DFT results

Hf5Co2Pt (space group Fmmm), Au substituting for Pt, 1 in 4 | r2SCAN meta-GGA | average DOS within approximately ±0.4 eV of the Fermi level: 0.986 states/eV per atom
PaO2 (space group Fm-3m), Zr at the Pa position, 1/8 substitution | PBEsol+SOC | average DOS within approximately ±0.4 eV of the Fermi level: 0.772 states/eV per atom
Ca3WN3 (space group P63/m), O at the N position, 1/12 substitution | DFT (PBEsol) | average DOS within approximately ±0.4 eV of the Fermi level: 0.542 states/eV per atom
Ti2RhNiSb2 (space group R3m), P at the Sb position (next to 3 Ni, 1 Rh and 6 Ti), 1/8 substitution | HSE06 hybrid DFT (remark: doubtful: the cells may be in different spin or electronic states, so their differences needn't come from the stated change) | average DOS within approximately ±0.4 eV of the Fermi level: 0.404 states/eV per atom
VNiGa (space group P63/mmc), neutral vanadium-on-Ga antisite, supercell size: 36 atoms | DFT (PBEsol) | average DOS within approximately ±0.4 eV of the Fermi level: 1.002 states/eV per atom | spin polarisation in the vicinity of the Fermi level: 0.71 % | net magnetic moment of the simulation cell (spin only): 0.259 μB | largest single-site spin moment (m_max): 0.437 μB
TiCoSi (space group P4/nmm), neutral Co-on-Si antisite, supercell size: 24 atoms | DFT-LDA | average DOS within approximately ±0.4 eV of the Fermi level: 0.856 states/eV per atom
TiPtNi3Al5 (space group P1), neutral missing Ni atom (next to 8 Al and 4 Ni), supercell size: 30 atoms | r2SCAN+rVV10 | average DOS within approximately ±0.4 eV of the Fermi level: 0.456 states/eV per atom
Mg15Sb (space group P-6m2) | r2SCAN+SOC | average DOS within approximately ±0.4 eV of the Fermi level: 0.373 states/eV per atom
Co4Pt3Pd (space group P4/mmm), Ir at the Pt position (site 1 of 2), Ir doping level: 16.7% | LDA (VWN) | average DOS within approximately ±0.4 eV of the Fermi level: 1.336 states/eV per atom | spin polarisation in the vicinity of the Fermi level: -39.88 % | net magnetic moment of the simulation cell (spin only): 16.75 μB | largest single-site spin moment (m_max): 1.831 μB
CoPtNi6 (space group P4/mmm), neutral Pt-on-Co antisite, supercell size: 32 atoms | r2SCAN meta-GGA | average DOS within approximately ±0.4 eV of the Fermi level: 1.097 states/eV per atom | spin polarisation in the vicinity of the Fermi level: -70.87 % | net magnetic moment of the simulation cell (spin only): 25.34 μB | largest single-site spin moment (m_max): 2.041 μB
LaCu2O4 (space group I41/a), neutral missing O atom, supercell size: 28 atoms | HSE06 hybrid DFT | average DOS within approximately ±0.4 eV of the Fermi level: 0.058 states/eV per atom | spin polarisation in the vicinity of the Fermi level: 27.84 % | net magnetic moment of the simulation cell (spin only): 6 μB | largest single-site spin moment (m_max): 0.698 μB
MgZnSn (space group Cmc21), Ga at the Zn position, 1/8 substitution | DFT (PBEsol) (remark: doubtful: it relaxed to a cell whose proportions differ from the given one's by over 8%) | average DOS within approximately ±0.4 eV of the Fermi level: 0.297 states/eV per atom
Hf2AlSi2 (space group Immm), neutral missing Si atom, supercell size: 30 atoms | HSEsol | average DOS within approximately ±0.4 eV of the Fermi level: 0.286 states/eV per atom
Mo3Cr (space group Pm-3n), neutral Mo-on-Cr antisite, supercell size: 32 atoms | HSE06 hybrid DFT | average DOS within approximately ±0.4 eV of the Fermi level: 0.450 states/eV per atom
Al2B3As3Sb2 (space group C2) | r2SCAN meta-GGA | average DOS within approximately ±0.4 eV of the Fermi level: 0.073 states/eV per atom
Y2IrPt3Al4 (space group P-4m2) | BEEF-vdW | average DOS within approximately ±0.4 eV of the Fermi level: 0.553 states/eV per atom
Ca2MgZn4Ge3 (space group P-4m2), In at the Mg position, 1/4 substitution | BEEF-vdW | average DOS within approximately ±0.4 eV of the Fermi level: 0.212 states/eV per atom
Ir2AuSi2 (space group I4/mmm) | optB86b-vdW | average DOS within approximately ±0.4 eV of the Fermi level: 0.208 states/eV per atom
Cu5Al11 (space group P4mm), Cd at the Al position (site 7 of 7), Cd doping level: 9.09% | DFT (PBEsol) | average DOS within approximately ±0.4 eV of the Fermi level: 0.342 states/eV per atom
SrFe2PAs (space group I4mm), Sn at the As position, 1/5 substitution | DFT-LDA | average DOS within approximately ±0.4 eV of the Fermi level: 0.722 states/eV per atom
Zr3NbCo8 (space group R3m), Ta substituting for Zr (next to 12 Co, 1 Nb and 3 Zr), 16.7% Ta | r2SCAN-L | average DOS within approximately ±0.4 eV of the Fermi level: 1.334 states/eV per atom
La8As5P (space group I-4), neutral As vacancy (site 2 of 2), 28-atom cell | vdW-DF3-opt1 | average DOS within approximately ±0.4 eV of the Fermi level: 0.915 states/eV per atom
Y3ScPt4Ag4 (space group Cm) | HSE06 hybrid DFT | average DOS within approximately ±0.4 eV of the Fermi level: 0.404 states/eV per atom | enthalpy of mixing ΔH_mix from the Cmcm end members YPtAg and ScPtAg: 10.33 meV/atom
Mg5Rh2Pt (space group Pbam), neutral missing Mg atom (13-fold site), supercell size: 32 atoms | HSE06 hybrid DFT | average DOS within approximately ±0.4 eV of the Fermi level: 0.276 states/eV per atom